First-principles data

Within DD-r2SCANH, K substituting for Rb (site 2 of 2) in PdRb2F2Cl2 [Pmm2] (1 in 8) is found to have a calculated energy separation between the highest filled and lowest empty states of 5.974 eV.
Sc2SrTe4 [P21/m] was studied in AM05, where its calculated energy separation between the highest filled and lowest empty states equals 0.092 eV.
Sb2SeTe2 [P-1] was studied in BLYP+D3(BJ), where its calculated energy separation between the highest filled and lowest empty states equals 0.000 eV.
A neutral native Ge interstitial in BaGeOsO6 [P312] (27-atom cell) was studied in PBE0 (remark: doubtful: the run may have ended in a false, metastable or unconverged electronic or spin state), where its calculated energy separation between the highest filled and lowest empty states equals 0.000 eV.